Crystal  Symmetry  Case  Method  Result
Mg$_{14}$NbBi  P$\bar{6}$m2  -  OFR2  density of states within about 0.4 eV of the Fermi level 0.497 states/eV per atom
Ca$_{2}$Rh$_{3}$AlSi$_{4}$  P$\bar{4}$m2  -  r2SCAN+SOC  density of states within about 0.4 eV of the Fermi level 0.479 states/eV per atom
Co$_{5}$Pd$_{3}$  I4/mmm  point defect V$_\text{Co}$[0] (next to 8 Co and 4 Pd), 32-site supercell  GAM  density of states within about 0.4 eV of the Fermi level 1.186 states/eV per atom; spin polarisation near the Fermi level -78.65 %; net spin moment of the cell 40.21 μB; largest spin moment on one atom 1.999 μB
BiNiF$_{6}$  R$\bar{3}$  point defect Cd$_\text{Ni}$, substitution level 1/4  r²SCAN  density of states within about 0.4 eV of the Fermi level 0.131 states/eV per atom
Nb$_{3}$W$_{13}$  Amm2  -  GGA-PBEsol  density of states within about 0.4 eV of the Fermi level 0.428 states/eV per atom
Sc3AsS2  P-3m1  Si substituting for As, 1 in 4  GGA-PBEsol  density of states within about 0.4 eV of the Fermi level 0.399 states/eV per atom
Mo$_{3}$Zn  Pm$\bar{3}$n  -  HSE  density of states within about 0.4 eV of the Fermi level 0.522 states/eV per atom
MnAl$_{10}$Au$_{2}$  P1  small pair separation  TM  density of states within about 0.4 eV of the Fermi level 0.439 states/eV per atom; spin polarisation near the Fermi level -22.37 %; net spin moment of the cell 1.898 μB; largest spin moment on one atom 1.975 μB
Y3ScIn4  P4/mmm  neutral Y vacancy (14-fold site), 32-atom cell  HSE  density of states within about 0.4 eV of the Fermi level 0.485 states/eV per atom
Mg$_{2}$Au$_{3}$Ag$_{4}$  C2/m  point defect Mg$_\text{i}$[0], 36-site supercell  HSEsol  density of states within about 0.4 eV of the Fermi level 0.230 states/eV per atom
Hf$_{3}$TaS$_{2}$Se$_{6}$  P2/m  -  HISS+SOC  density of states within about 0.4 eV of the Fermi level 0.217 states/eV per atom
Be17Zr2  R-3m  Ti substituting for Zr, 1 in 4  vdW-DF3-opt1  density of states within about 0.4 eV of the Fermi level 0.174 states/eV per atom